[r2SCAN] NaRhGeO4 (P2_1/m, #11), temperature: 300: lattice thermal conductivity along c at 300 K by the Boltzmann equation in r2SCAN = 3.65 W/(m K)
[r²SCAN, harmonic] Tb11CdAuGe8Si3O42 (P-3m1), element: Ge: root-mean-square displacement of Ge along one axis at 298 K by r2SCAN = 0.051 Å
[r²SCAN+rVV10] Sc2Al4C3O3 (P-6m2, #187): formation energy = -1.79 eV/atom
[r2SCAN] (10-12)-oriented Hf2AuC surface (P6_3/mmc, #194): work function = 3.71 eV
[r2SCAN] (2 1 0)-oriented ordered ZnGe0.5Si0.5As2 surface (Pc, #7): surface energy = 0.65 J/m2
[r2SCAN] (1 3 0)-oriented CoZn surface (C222_1, #20): surface energy = 1.82 J/m2
[r²SCANh] NaNbO2F2 (P2_1, #4): electronic permittivity = 3.17, lowest optical vibration at Γ = 76 cm⁻¹, highest vibration at Γ, with the longitudinal shift = 937 cm⁻¹
[r²SCAN, of the electrons alone, at long wavelengths] Zn8(NH2)8ClF7 (P1, #1): birefringence = 0.047, refractive index = 1.536